Computed values

Task: estimate the SCAN+rVV10 result for In2PtAg (P4/mmm).
Answer: calculated VBM–CBM gap 0.00 eV

Task: estimate the HSE12 result for Ga₂N (P6₃mc).
Answer: calculated VBM–CBM gap 0.00 eV

Task: estimate the rev-vdW-DF2 result for Sc6AlFeO2 (Fm-3m).
Answer: calculated VBM–CBM gap 0.00 eV

Task: estimate the WC result for Sn₇Ge₄Si (P3m1).
Answer: calculated VBM–CBM gap 0.00 eV

Task: estimate the HSE result for HPbSeCl (C2/m).
Answer: calculated VBM–CBM gap 2.44 eV

Q: What does HISS+SOC give for AgCuCdGeS₄ (I4̄)?
A: The calculated VBM–CBM gap is 2.00 eV.

Q: What does M06-SX give for Sr₃W₂O₉ (R3̄m)?
A: The calculated VBM–CBM gap is 4.58 eV.

Q: What does MS1 give for Ba2TiSnO6 (Fm-3m)?
A: The calculated VBM–CBM gap is 3.20 eV.